Crystal  System  Functional  Remark  Result
reaction Mo(CH2CHCH2)Cp(CO)2* + H* → MoCp(CO)2* + CH3CHCH2* on Mo(321)  -  harmonic transition-state theory on r²SCAN+rVV10//rev-vdW-DF2  the same calculation in rev-vdW-DF2 missed its lab check on barriers; the saddle is only one stage's, and another may be higher; the barrier may be far too high, as the path may not begin at the reactant's lowest pose; DFT didn't follow the whole path  lg(k_rev/s⁻¹) at 300 °C, site-normalised, unit coverages -2.7
reaction SiH2I2* → SiH2I* + I* on Si-terminated PtSi(011) (axes b < a < c) precovered with 15.8 Si per nm²  slab cell with a surface area of 1.58 nm²  harmonic transition-state theory on rev-vdW-DF2  this method missed its lab check on clean surfaces' barriers; the surface itself rearranges; the layer rearranges into a lower form than its reference; the search may have missed a lower arrangement of the layer  lg(k_rev/s⁻¹) at 300 °C, site-normalised, unit coverages -1.7
reaction [CH3][N]1[SiH]2[N]([CH3])[C]12[CH3]* → cyclo[C(CH3)(NCH3)N(CH3)SiH]* on Ni/Si-terminated NiSi(010) (axes b < a < c)  -  harmonic transition-state theory on optB88-vdW//rev-vdW-DF2  the same calculation in rev-vdW-DF2 missed its lab check on barriers; it probably has a faster way to split; further bonds break past the saddle  log10 kr (s⁻¹) for the reverse reaction at 300 °C 13.1; log10 of the reactive sticking coefficient at 300 °C 0.0
elementary step SiH2Cl2* → SiH2Cl* + Cl* on the Co/Si-terminated CoSi(100) surface precovered by 0.6 iPr-dad nm⁻²  1.56 nm² cell, iPr-dad: 1,4-diisopropyl-1,4-diazabutadiene  harmonic transition-state theory on r²SCAN+rVV10//rev-vdW-DF2  the same calculation in rev-vdW-DF2 missed its lab check on clean surfaces' barriers; the energy of spin polarization is rev-vdW-DF2's; the barrier may be far too high, as the path may not begin at the reactant's lowest pose; the slab's lower magnetic state isn't used  lg(k_rev/s⁻¹) at 300 °C, site-normalised, unit coverages 5.0